Computed values

compound & method & remark & result \\
\hline
Rh(111) (Fm-3m) on GaAs(111)A (F-43m), fit 2 & r2SCAN+rVV10 & this method failed a lab check: work of separation & work of separation W_sep 2.60 J m-2 \\
Al3Sc(111)/LiYF4(112) interface & r2SCAN+rVV10 & this method failed a lab check: a work of adhesion's change between two substrates & work of separation W_sep 0.550 J m-2; W_adh (upper limit 2 × metal surface energy) 0.549 J m-2; wetting angle θ 129 degrees \\
R-3m NaErS2(0001) on R-3m RbErO2(0001), fit 2 & r2SCAN+rVV10 & - & work of separation W_sep 1.21 J m-2; shortest nearest-neighbor distance across the interface 2.33 Å; interface dipole 2.15 eV \\
Nb3Te(110) (Pm-3n) on NaInSe2(01-12) (R-3m) & r2SCAN+rVV10 & this method failed a lab check: work of separation & work of separation W_sep 2.98 J m-2 \\
Ti2AlC(0001) (P63/mmc) on Zn2PN3(100) (Cmc21) & r2SCAN+rVV10 & this method failed a lab check: work of separation & work of separation W_sep 2.83 J m-2 \\
I-4 Ni3P(101) on Pbcn AlTaO4(010) & r2SCAN+rVV10 & this method failed a lab check: work of separation & work of separation W_sep 1.19 J m-2 \\
Pnma SnSe(100) on R-3m RbLuS2(10-14) & r2SCAN+rVV10 & - & work of separation W_sep 0.558 J m-2; shortest nearest-neighbor distance across the interface 2.81 Å; interface dipole 0.483 eV \\
CsBr(110) (Pm-3m) on CdS(11-20) (P63mc) & r2SCAN+rVV10 & - & work of separation W_sep 0.285 J m-2; shortest nearest-neighbor distance across the interface 2.83 Å; interface dipole -1.20 eV \\